First-principles data

orthorhombic NaLaZr₂O₆ (Imm2) (+3.6% (001) biaxial strain) was studied in PBEsol, where its frequency of the lowest Γ-point optical mode (negative values denote imaginary frequencies) equals -47.45 cm-1.

Within PET-OMat-S (machine-learned potential), cubic Cs₂MoNaF₆ (Fm3̄m) is found to have a frequency of the lowest Γ-point optical mode (negative values denote imaginary frequencies) of 67.02 cm-1.

rhombohedral La₂CdMoO₆ (R3̄) was studied in MACE-MPA-0 (machine-learned potential), where its frequency of the lowest Γ-point optical mode (negative values denote imaginary frequencies) equals 52.85 cm-1.

Within PET-OMat-S (machine-learned potential), HfMoN2 (Imm2) is found to have a frequency of the lowest Γ-point optical mode (negative values denote imaginary frequencies) of 103.5 cm-1.

monoclinic InAlO₃ (C2/m) was studied in MACE-MPA-0 (machine-learned potential), where its frequency of the lowest Γ-point optical mode (negative values denote imaginary frequencies) equals -30.49 cm-1.

CuAlCr2Se6 (R3) was studied in MACE-MPA-0 (machine-learned potential), where its frequency of the lowest Γ-point optical mode (negative values denote imaginary frequencies) equals 69.85 cm-1.

cubic La₃PbN (Pm3̄m) (P = 1 GPa) was studied in PBE+D3, where its frequency of the lowest Γ-point optical mode (negative values denote imaginary frequencies) equals 77.13 cm-1.

GaAl2P2As (Imm2) was studied in r2SCAN, where its frequency of the lowest Γ-point optical mode (negative values denote imaginary frequencies) equals 111.0 cm-1.

rhombohedral YNbC₂ (R3̄m) was studied in PET-MAD-S 1.6 (machine-learned potential), where its frequency of the lowest Γ-point optical mode (negative values denote imaginary frequencies) equals 80.04 cm-1.

monoclinic Ta₂O₅ (P2₁/m) was studied in PBE+D3(BJ), where its frequency of the lowest Γ-point optical mode (negative values denote imaginary frequencies) equals 71.92 cm-1.

hexagonal close-packed Zn (uniaxial [0001] strain of +2%) was studied in r2SCAN, where its frequency of the lowest Γ-point optical mode (negative values denote imaginary frequencies) equals 73.94 cm-1.

InGaAl2O6 (R3) was studied in MACE-MPA-0+D3(BJ) (machine-learned potential), where its frequency of the lowest Γ-point optical mode (negative values denote imaginary frequencies) equals 155.6 cm-1.

tetragonal WNbSi₄ (I4₁/amd) was studied in MACE-MPA-0 (machine-learned potential), where its frequency of the lowest Γ-point optical mode (negative values denote imaginary frequencies) equals 123.5 cm-1.

monoclinic Mo₂CoNiSi₈ (P2/m) was studied in PET-OMat-S (machine-learned potential), where its frequency of the lowest Γ-point optical mode (negative values denote imaginary frequencies) equals -67.54 cm-1.

monoclinic YSc₂InN₄ (P2/m) (under +4.5% shear between [100] and [010]) was studied in PBEsol, where its frequency of the lowest Γ-point optical mode (negative values denote imaginary frequencies) equals 110.2 cm-1.

Within PET-OMat-S (machine-learned potential), Pt2NCl (P-4m2) is found to have a frequency of the lowest Γ-point optical mode (negative values denote imaginary frequencies) of 100.1 cm-1.

tetragonal Pr₂PdO₄ (I4/mmm) was studied in CHGNet 0.3.0 (machine-learned potential), where its frequency of the lowest Γ-point optical mode (negative values denote imaginary frequencies) equals -219.8 cm-1.

tetragonal ZrSiS (P4/nmm) (-2.4% (001) biaxial strain) was studied in PBEsol, where its frequency of the lowest Γ-point optical mode (negative values denote imaginary frequencies) equals 138.1 cm-1.

Within r2SCAN, rhombohedral GaSc₃O₆ (R3̄) (P = 12 GPa) is found to have a frequency of the lowest Γ-point optical mode (negative values denote imaginary frequencies) of 191.7 cm-1, an average high-frequency dielectric constant of 4.211, a static refractive index n(0) averaged over directions of 2.052 and a birefringence Δn (n_e − n_o) of -0.109.

trigonal CuHgO₂ (P3m1) was studied in SevenNet-l3i5 (machine-learned potential) (remark: doubtful: it relaxed to a cell whose proportions differ from the given one's by over 8%), where its frequency of the lowest Γ-point optical mode (negative values denote imaginary frequencies) equals 30.39 cm-1.

WO3 (Pm-3m) (+2.4% biaxial strain in the (001) plane, other dimensions held) was studied in r2SCAN, where its frequency of the lowest Γ-point optical mode (negative values denote imaginary frequencies) equals -383.6 cm-1.

rhombohedral GaAlPSb (R3m) (+2% biaxial strain in (0001), no Poisson relaxation) was studied in PBE, where its frequency of the lowest Γ-point optical mode (negative values denote imaginary frequencies) equals 71.79 cm-1.

Within PET-OMat-S (machine-learned potential), NaCl-type NaBr (+1.5% (001) biaxial strain) is found to have a frequency of the lowest Γ-point optical mode (negative values denote imaginary frequencies) of 105.2 cm-1.

CoZn (P-6m2) (+2.25% biaxial strain in the (0001) plane) was studied in revPBE, where its frequency of the lowest Γ-point optical mode (negative values denote imaginary frequencies) equals 134.4 cm-1.

ScIn3N4 (P3m1) was studied in PBEsol, where its frequency of the lowest Γ-point optical mode (negative values denote imaginary frequencies) equals 65.15 cm-1.

hexagonal HgZnS₂ (P6₃mc) (uniaxial [112̄0] strain of +2.4%) was studied in MACE-MPA-0+D3(BJ) (machine-learned potential), where its frequency of the lowest Γ-point optical mode (negative values denote imaginary frequencies) equals 26.57 cm-1.

Within PBEsol, tetragonal CoFeN₂ (P4̄m2) (+2.4% (001) biaxial strain) is found to have a frequency of the lowest Γ-point optical mode (negative values denote imaginary frequencies) of 128.6 cm-1.

GeSiC2 (P3m1) was studied in PBEsol, where its frequency of the lowest Γ-point optical mode (negative values denote imaginary frequencies) equals 132.4 cm-1 and its average high-frequency dielectric constant equals 7.568.

cubic KLaSn₂O₆ (Fm3̄m) was studied in PBE, where its frequency of the lowest Γ-point optical mode (negative values denote imaginary frequencies) equals -231.2 cm-1.

Within SevenNet-0 (machine-learned potential), trigonal Ge₁₁C (P3m1) is found to have a frequency of the lowest Γ-point optical mode (negative values denote imaginary frequencies) of 30.30 cm-1.

Within PBEsol, PVO4 (Cmmm) (remark: not the ground state) is found to have a frequency of the lowest Γ-point optical mode (negative values denote imaginary frequencies) of 149.4 cm-1.

Within MACE-MPA-0 (machine-learned potential), W2MoSi6 (C222) is found to have a frequency of the lowest Γ-point optical mode (negative values denote imaginary frequencies) of 126.7 cm-1.